compound & space group & method & result \\
\hline
Ni5Si & Cmmm & r²SCAN & elastic stiffness constant C44 142 GPa; elastic stiffness constant C55 133 GPa; elastic stiffness constant C66 141 GPa \\
VO(AsO4) (vanadyl arsenate) & P2_1/c & r²SCAN & n(V 3d) per atom summed over filled states 2.9; mean energy of the filled vanadium 3d states measured from the valence band edge -3.23 eV; n(As 4s) per atom summed over filled states 0.5; mean energy of the filled arsenic 4s states measured from the valence band edge -8.40 eV; n(As 4p) per atom summed over filled states 1.1; mean energy of the filled arsenic 4p states measured from the valence band edge -4.70 eV \\
Bi2ClO4Pr & P4/mmm & r²SCAN & n(Pr 5d) per atom summed over filled states 1.1; mean energy of the filled praseodymium 5d states measured from the valence band edge -2.56 eV; n(Bi 6s) per atom summed over filled states 1.7; mean energy of the filled bismuth 6s states measured from the valence band edge -8.16 eV; n(Bi 6p) per atom summed over filled states 1.4; mean energy of the filled bismuth 6p states measured from the valence band edge -3.16 eV \\
YFe2Ga & Pmma & r²SCAN & compression modulus 89 GPa \\
Sr6RhBi2 & P-62m & r2SCAN+rVV10 & mean atomic volume 36 Å3/atom \\
GaIn4Sn2 & R-3m & r²SCAN & compression modulus 44 GPa \\
KSrCrCl6 & P-31c & HSE06 & calculated energy gap 4.3 eV \\
Ca8In2Pd & C2/m & r²SCAN & ħω_p (intraband, unscreened) 2.09 eV; lowest of the three principal unscreened plasma energies 1.86 eV; lowest plasmon energy 10.17 eV; plasmonic quality factor −ε_1/ε_2 at 633 nm 0.58; solar absorptivity of the opaque material 42 %; visible light transmittance of a 10 nm film 40 % \\
BaBiSc & I4/mmm & r2SCAN+rVV10 & Ba 5d partial density of states at the Fermi level per eV per Ba atom 0.82; Sc 3d partial density of states at the Fermi level per eV per Sc atom 0.87; Bi 6s partial density of states at the Fermi level per eV per Bi atom 0.009; Bi 6p partial density of states at the Fermi level per eV per Bi atom 0.056 \\
CdUO4 (cadmium uranate) & Cmmm & HSE06 & calculated E_g (direct) 3.91 eV; bandgap calculated with spin–orbit coupling (SOC) 3.49 eV; calculated smallest same-k valence-to-conduction gap with SOC 3.54 eV \\
BiRuS & P2_1/c & r2SCAN shifted to the HSE06 gap & RI (long-wavelength limit) 4.65; high-frequency dielectric constant ε_∞ 21.6; n at 589 nm 5.10; double refraction at long wavelengths 0.346; Δn at 589 nm 0.765; direct-transition absorption onset at α = 1 × 10⁴ cm⁻¹ 1.07 eV \\
Ru5Sc4Ta & P4/mmm & r²SCAN & Sc 3d partial density of states at the Fermi level per eV per Sc atom 0.38; Ta 5d partial density of states at the Fermi level per eV per Ta atom 0.25; Ru 4d partial density of states at the Fermi level per eV per Ru atom 0.37 \\